{"formula": "ordered Mg₀.₅Zn₀.₅O", "sg": "P3m1", "xc": "WC", "relative energy vs. the Cm polymorph [meV per atom]": 0.84}
{"formula": "ZrCu", "sg": "R-3m", "xc": "SCAN", "remark": "doubtful: it includes the strain energy of another functional's geometry", "relative energy vs. the Cm polymorph [meV per atom]": 387.2}
{"formula": "3C-SiC", "sg": "F-43m", "xc": "PBEsol", "remark": "doubtful: it includes the strain energy of another functional's geometry", "relative energy vs. the Cm polymorph [meV per atom]": -608.6}
{"formula": "zinc-blende SiGe", "sg": "F-43m", "xc": "LAK", "remark": "doubtful: it includes the strain energy of another functional's geometry", "relative energy vs. the Cm polymorph [meV per atom]": 13.30}